Calculated properties

- BiSb in Fm-3m: PBEsol avg. Fermi velocity vF 6.980 10⁵ m/s
- ordered MgS0.5Te0.5 in #115: LDA+U (remark: without LO-TO splitting) highest optical phonon frequency at Γ 315 1/cm
- Si8C7Ge in #6, uniaxially strained by -1.2% along [001]: r2SCAN electronic DOS in a window of about ±0.4 eV centered on the Fermi energy 0.063 states/eV per atom, energy difference ΔE with respect to the unstrained lattice 2.223 meV atom⁻¹, axial stress under uniaxial loading (tensile positive) -5.246 GPa
- Ga3NSe3 in #189, at 3 GPa: PBE+D3(BJ) conduction-band effective mass 0.43 m_0